DFT results

clean Mo(110), reaction AlHMe2 → AlMe2* + H* (dissociative adsorption), 1.12 nm² surface cell | r²SCAN+rVV10 | TS bond length of the Al–H bond that is cleaved 2.08 Å | lower bound on the magnitude of the imaginary frequency at the transition state 403 cm⁻¹